DFT results

At the r²SCAN level, carbon trapped by the boron vacancy in titanium diboride (TiB₂) (space group P6/mmm, #191) (C next to 3 B) shows a C vibrational energy ħω (lowest of three modes, frozen host lattice) of 62 meV, an intermediate ħω of the three localized C modes in a rigid host lattice of 82 meV and a ħω_max of the three C modes (fixed host) of 82 meV.
According to r²SCAN, an interstitial C atom in wolfram (W) (space group Pm3̄n, #223) (most stable site, C next to 5 W) has a C vibrational energy ħω (lowest of three modes, frozen host lattice) of 43 meV, an intermediate ħω of the three localized C modes in a rigid host lattice of 68 meV and a ħω_max of the three C modes (fixed host) of 112 meV.